## orthorhombic Li₂MgH₄ (Cmmm, no. 65)
r²SCAN results
electronic contribution to the dielectric constant from r2SCAN: 3.28

## tetragonal TbPd₂P₂ (I4/mmm, no. 139)
PBEsol, quasi-harmonic to first order results
direction-averaged linear CTE at 300 K from PBEsol: 13.5 ×10⁻⁶ K⁻¹
PBEsol mean coefficient of linear thermal expansion (CLTE) between 300 and 1000 K: 14.2 ×10⁻⁶ K⁻¹
mode-averaged Grüneisen parameter at 300 K calculated with the PBEsol functional: 2.49
PBEsol thermal pressure coefficient at 300 K: 5.98 MPa/K

## LiZnGa2 (P4/mmm)
PBEsol results
electrical resistivity due to phonon scattering at 300 K along the least resistive direction: 6.17 μΩ-cm
ρ_max/ρ_min over crystal directions: 1.16
electron-phonon resistivity at 77 K in the Ziman approximation: 1.14 μΩ-cm
temperature coefficient of resistivity (TCR) due to electron-phonon scattering at 300 K: 0.36 % per K
Drude relaxation time at 300 K: 8.2 fs
unscreened plasma energy ħω_p calculated with the PBEsol functional: 9.62 eV

## monoclinic NbNS (P2₁/m, no. 11)
r2SCAN+rVV10 results
net magnetization: 0.0 μB per atom

## orthorhombic ordered Ba₀.₅Sr₀.₅AlSi (Pmm2, no. 25)
r²SCAN results
heat of formation: -0.5 eV/atom

## orthorhombic InGaO₃ (Pna2₁, no. 33)
r²SCAN results
electron effective mass m*: 0.23 m₀

## Na3BaYbN (P3m1)
r²SCAN results
heat of formation: -0.4 eV/atom

## KSnGeH (P3m1)
HSE06 results
calculated E_gap: 1.0 eV

## monoclinic barium bismuthate (C2/m, no. 12)
r²SCAN results
ion-clamped dielectric constant: 8.43
lowest zone-center optical phonon frequency: 52 cm⁻¹
highest zone-centre phonon wavenumber with the longitudinal-optical (LO) correction: 526 cm⁻¹
average frequency of the IR-active modes: 135 cm⁻¹
measured: electronic permittivity = 5.7

## hexagonal LiCuAl (P6₃/mmc, no. 194)
r2SCAN, from the optical spectrum results
intraband plasma energy ħω_p: 7.07 eV

## monoclinic AgIn₂Te₃I (Cm, no. 8)
r2SCAN+rVV10 results
V/N: 35 Å3/atom

## cubic Mg₂PdZn (Fm-3m, no. 225)
PBEsol results
calculated E_gap: 0.0 eV

## monoclinic KSc(SO₄)₂ (C2/m, no. 12)
r²SCAN results
net magnetization: 0.0 μB per atom

## orthorhombic Sr₂CaP₂ (Cmc2₁, no. 36)
r²SCAN results
V/N: 30 Å3/atom

## orthorhombic Cu₃TaTe₂Se₂ (Cmm2, no. 35), gap: HSE06, wavelength: 589, thickness: 500
an independent-particle absorption spectrum (r2SCAN, shifted to HSE06's gap) results
calculated optical absorption edge minus bandgap: 0.73 eV
polarization-dependent absorption edge shift: 0.14 eV
abs. coeff. (589 nm): 0.00 per μm
maximum theoretical power conversion efficiency (PCE) of a solar absorber layer 500 nm thick: 7.8 %

## Li5Bi6 (Immm)
linear response in PBEsol results
EPC constant λ: 0.75

## cubic RbCdBO₃ (P2₁3, no. 198)
HSE06 results
heat of formation: -1.9 eV/atom

## trigonal PdTeSe (P3m1, no. 156)
r2SCAN+rVV10 results
current spin polarization (I_maj − I_min)/(I_maj + I_min): 0.0 %
Fermi velocity (RMS average): 6.97 10⁵ m/s
lowest Drude plasma frequency in any crystal direction: 4.57 eV
bulk resistivity times mean free path, ρ0λ: 14.7 10⁻¹⁶ Ω m²
product of bulk resistivity and mean free path along the most favourable axis: 13.8 10⁻¹⁶ Ω m²
resistivity–mean free path product along the least favorable axis: 16.9 10⁻¹⁶ Ω m²

## cubic Rb₂PbHgBr₆ (Fm-3m, no. 225)
r2SCAN+rVV10 results
heat of formation: -1.2 eV/atom

## tetragonal ScPdH (P4/mmm, no. 123)
r²SCAN results
net magnetization: 0.0 μB per atom

## CaNi2Si (P63/mmc)
r²SCAN results
smallest eigenvalue of the plasma frequency tensor: 2.67 eV
integrated solar absorptance A_sol of an optically flat surface: 40 %
LSPR quality factor −ε′/ε″ (λ = 633 nm): 0.26
R at 633 nm: 51 %
visible light transmittance of a film 10 nm thick: 40 %
difference in reflectivity between polarization directions at a wavelength of 633 nm: 7 points

## tetragonal BaTa₂Nb₂O₆ (P4/mmm, no. 123)
r²SCAN results
V/N: 13 Å3/atom

## orthorhombic YRh₂Zn₃ (Cmmm, no. 65)
r²SCAN results
V/N: 16 Å3/atom

## tetragonal BaHgSbP (P4/nmm, no. 129)
r2SCAN+rVV10 results
integrated solar absorptance A_sol of an optically flat surface: 51 %
LSPR quality factor −ε′/ε″ (λ = 633 nm): 0.00
R at 633 nm: 36 %